DFT results

Compound; Symmetry; Case; Method; Remark; Result
yttrium replacing hafnium paired with a vacancy of oxygen at the 180-degree domain wall on (010) in polar orthorhombic (Pca21) HfO2; -; X2^- mode keeps its sign across the DW, polar layers unshifted, q = +1, pair at (0, 0, 0) and (0.25, -0.25, 0.25) in the nonpolar reference cell, O_3c site, 1 pair/53 Å² of DW; r²SCAN on r²SCAN+rVV10 geometries; "not checked against measurements; uncorrected for its images' field, which can attract the wall"; defect energy offset between the two domains, magnitude 0.054 eV
hydroxylated monoclinic ZrO2 (-111) facet with 4.5 μ-OH groups per nm²; -; "O atom (in C6H17N2OZr; bonded to H and Zr, and to Zr of the surface) of the adsorbed product of the step O-Zr(NEtMe)3* + H2O → O-Zr(NEtMe)2(OH)* + HNEtMe (earlier: Zr(NEtMe)4 binds at O-H and loses NEtMe as HNEtMe), at a coverage of 0.75/nm²"; r²SCAN+rVV10; the product may have lower forms; "internuclear distance of the oxygen-hydrogen bond 0.96 Å; internuclear distance of the oxygen-zirconium bond 2.09 Å; adsorbate–substrate bond distance d(O–Zr) 2.25 Å; perpendicular height above the outermost heavy atom of the adsorbate-free substrate 0.7 Å"
gas-phase dissociation n-C5H12 → nPr + C2H5; -; parent molecule: pentane; B2GP-PLYP-D3(BJ)//ωB97X-D3(BJ); not checked against measurements; BDE at 0 K 3.60 eV
Si(111) with one H bonded to every outermost Si atom; -; etch step (*Si)GeH2F + HF(g) → *SiH + GeH2F2(g) (HF breaking the last Ge-Si back bond), surface unit cell of 1.15 nm²; ωB97M-V//r²SCAN+rVV10; r2SCAN+rVV10 missed its lab check on barriers; "intrinsic activation energy (relative to the adsorbed reactant) 2.01 eV; transition state energy with respect to the separated reactants 1.61 eV; barrier for the reverse step, starting from the adsorbed products 1.93 eV"
osmium; P6_3/mmc, no. 194; isolated [0001] nanowire with a diameter of 1.24 nm, made, temperature 300 K, axial current flow, 37 atoms in the 1D unit cell; r2SCAN; "not checked against measurements; magnetic here, unlike the bulk, perhaps spuriously; functionals differ widely on its moments; the k-mesh may miscount a channel"; "ballistic electrical conductance for a chemical potential shift of -0.2 eV 13.1 G₀; ballistic electrical conductance for a chemical potential shift of -0.1 eV 11.2 G₀; ballistic electrical conductance for a chemical potential shift of +0.1 eV 10.2 G₀; ballistic electrical conductance for a chemical potential shift of +0.2 eV 11.2 G₀"
clean GaN(10-10); -; "reaction GeH4(g) → GeH3* + H* (dissociative adsorption; GeH3 goes to the N atom and H to the Ga atom) at two bonded surface atoms (bare Ga and bare N), 1.32 nm² cell"; r²SCAN+rVV10; this method missed its lab check on barriers; "activation barrier from the adsorbed state 0.42 eV; ETS relative to separated reactants -0.05 eV; Ea,rev 1.99 eV; max(Ej − Ei) over all states i and later states j of the reaction path 0.42 eV"
M-phase (P21/c) HfO2 (110) film with 8 layers of metal ions and vacuum on both sides; -; NH3 uptake: 1 per 38 Å² per face; r²SCAN+rVV10; not checked against measurements; "cation layer 1 effective coordination number (layers numbered from the surface, mean of top and bottom) 5.8; cation layer 2 effective coordination number (layers numbered from the surface, mean of top and bottom) 6.6; cation layer 3 effective coordination number (layers numbered from the surface, mean of top and bottom) 6.7; cation layer 4 effective coordination number (layers numbered from the surface, mean of top and bottom) 6.7"
aqueous-phase conversion of CH3COOH and Si(NH2)3(N(SiH3)2) to Si(NH2)3(OC(O)(CH3)) and SiH3(NHSiH3); -; in pure water, 1 M undissociated molecules, continuum solvation only; ωB97M-V/SMD//B3LYP-D4; checked against only a few measurements; "ΔrG(25 °C) -26.9 kJ/mol; electronic reaction energy ΔE -13.0 kJ/mol"
gaseous Co(allyl)(CO); -; name: (allyl)(carbonyl)cobalt; r²SCAN-D4//ωB97X-D3(BJ); the singlet is spin-contaminated, so the true gap is probably about twice this; ΔE_elec(singlet − triplet) 0.35 eV
Al2O3 on Ge(001); -; "Al atom (bonded to 5 O at 1.80 to 1.90 Å; 3.2 Å into the amorphous Al2O3 from the interface) in a stack"; HSE06; one small model of the interface; ground-state intrinsic atomic orbital (IAO) charge on the aluminum atom 1.33 e
W/Mo(2 ML)/W(110) with the overlayer pseudomorphic, single adatom; -; -; r²SCAN+rVV10; the added element's arrangement is assumed; "adatom–Mo bond length (shortest) at the lowest-barrier diffusion transition state 2.35 Å; Δz from the clean surface's topmost atom, at the saddle point of the hop with the lowest activation energy 1.82 Å; Bader charge at the saddle point for the most favorable hop -0.19 e; unsigned Hirshfeld spin moment of the adatom in the transition state for the easiest hop 0.00 μ_B"
O vacancy holding one H in amorphous Ga-Zn oxide (Ga:Zn = 1:5); -; site mean; HISS; "a learned potential made the glass; not checked against measurements"; "ΔEr per H, empty vacancy (charge 0) + H2(g) → filled vacancy (charge +1), Fermi level at the conduction-band minimum, negative = exothermic -0.07 eV; ΔEr per H, empty vacancy (charge +2) + H2(g) → filled vacancy (charge +1), Fermi level at the conduction-band minimum, negative = exothermic -1.58 eV"
the reaction Al(CH3CH(CH2)CH3)2* + TiF4* → Al(CH3CH(CH2)CH3)2F* + TiF3* on Al-terminated γ-TiAl(110); -; -; r²SCAN+rVV10//rev-vdW-DF2; "this method puts whole depositions too far uphill; the energy of spin polarization is rev-vdW-DF2's; the slab's lower magnetic state isn't used"; reaction energy for separately adsorbed reactants and products 0.51 eV
an isolated pair of neutral Sr and Zr atoms; -; lowest electronic state found, relative to the separate atoms; scalar-relativistic MP2; not checked against measurements; "interatomic potential energy U(r) at r = 1.8 Å 8.540 eV; interatomic potential energy U(r) at r = 2 Å 3.545 eV; interatomic potential energy U(r) at r = 2.2 Å 1.475 eV"
Mo(110) with 3.6 × 10¹⁴ Cl atoms/cm² adsorbed onto its 0.5 ML (2×1) phase of threefold-hollow O; -; reaction 1/2 Cl2(g) → Cl(surface), surface unit cell of 1.12 nm²; r²SCAN+rVV10; "this method missed its lab check; a rebuilt layer, which a real surface needn't reach"; mean energy change of the reaction on going from zero to this coverage -2.68 eV
a-InGaZnO4 model prepared by cooling at 270 K/ps; -; "In atom (bonded to 6 O; 3.86 Å from the defect) at interstitial H (charge -1; as H on metal; nearest metals Zn at 1.6 Å, In at 2.1 Å, Ga at 2.3 Å, Ga at 2.9 Å and Ga at 3.0 Å)"; r2SCAN; "such values missed their lab check, which had only other elements; a learned potential made the glass; usually not the lowest form at this charge"; "indium-115 quadrupolar coupling C_Q -291 MHz; electric-field-gradient (EFG) asymmetry η 0.63"
the Σ3 (77-5)/(-1 -1 11)[1-10] asymmetric tilt grain boundary in fcc Ir; -; -; r2SCAN; this method missed its lab check; "grain-boundary energy γGB 1.48 J/m²; excess volume per unit area 0.25 Å"
an adlayer of OH on Ni/Si-terminated NiSi(010) (axes b < a < c); -; 1.16 nm² cell; r²SCAN+rVV10//rev-vdW-DF2; "not checked against measurements; the surface itself rearranges"; "average formation energy per adsorbate at a coverage of 8.7 nm⁻², relative to gas-phase H2O and H2 -1.36 eV; average formation energy per adsorbate at a coverage of 10.4 nm⁻², relative to gas-phase H2O and H2 -1.20 eV; average formation energy per adsorbate at a coverage of 12.1 nm⁻², relative to gas-phase H2O and H2 -1.08 eV"
pyridine adsorbed on AlN(0001), with NH2 on three in four of the top Al atoms and NH3 on the rest; -; coverage 1.00 per nm², intact; HSE06-D3//r²SCAN+rVV10; "not checked against measurements; the slab has an unscreened polarization field"; binding energy to the surface (negative if bound) -0.52 eV
OH⁻ attack on SiH3–OSiH3 (molecular model of HSQ) in water with cleavage of the Si–O bond; -; explicit solvation by 3 further H2O, 1 mol dm⁻³ etchant, by an associative mechanism; PBE0-D3(BJ)/SMD//B3LYP-D4; "this method missed its lab check; in ωB97M-V/SMD it lies below a neighboring minimum, so is no barrier from that side"; Gibbs free energy difference ΔG at 25 °C of transition state 1 (Si-O formation accompanied by H transfer) with respect to the sum of the isolated reactants 30.7 kJ/mol
monoclinic ZrO2, space group P21/c, doped with barium (9.38% of cation sites) and containing 4.69% compensating oxygen vacancies; -; cell and ions relaxed to zero stress, single Zr29Ba3O61 SQS cell; LDA; "not checked against measurements; the polar phase is strongly distorted"; energy above the polar orthorhombic phase (Pca2_1) 15.5 meV per formula unit
scandium and tantalum co-doped tetragonal-phase HfO2 (P42/nmc), at 12.5% and 12.5% of cation sites, respectively; -; cell and ions relaxed to zero stress, single Hf24Sc4Ta4O64 SQS cell; r²SCAN+rVV10; the tetragonal cell is distorted, and is tetragonal only on average; "CN_eff(Sc) 6.1; d_mean(Sc), bond length 2.138 Å; CN_eff(Hf) 6.6; d_mean(Hf), bond length 2.130 Å; CN_eff(Ta) 5.7; d_mean(Ta), bond length 2.000 Å"
M-phase (P21/c) Hf0.5Zr0.5O2 (-111) film with 5 layers of metal ions and vacuum on both sides; -; alternating Hf/Zr layers, coverage of 3 HCl per 44 Å² surface cell on each side; r²SCAN+rVV10; "not checked against measurements; sensitive to the arrangement of H; the k-mesh can miss a band edge"; electron affinity from the bulk CBM, averaged over both surfaces 4.47 eV
clean Cu(111) surface; -; Al atom (bonded to 3 Br, and to 3 Cu of the surface) of intact adsorbed AlBr3, at a coverage of 1.14/nm²; r²SCAN ΔSCF on r²SCAN+rVV10 geometries; "its lab check passed, but had no case like this; its calibration, in a metal, may not carry over"; Fermi-referenced Al 2p3/2 XPS binding energy calibrated to a single measured peak 73.96 eV